Computed values

* hydrogen-terminated Si(001)-2×1 surface with SB steps in the rebonded configuration, reaction SiCl2(g) + H* → SiHCl2* (insertion in a surface bond) at a surface Si atom that is rebonded to a step, 4.73 nm² cell: transition-state theory on rev-vdW-DF2//r2SCAN+rVV10 (remark: not checked against measurements) common logarithm of the rate constant in s⁻¹ for the adsorbed reactant to cross the barrier at 800 °C 8.9, common logarithm of the rate constant in s⁻¹ for the adsorbed reactant to cross the barrier at 1000 °C 9.4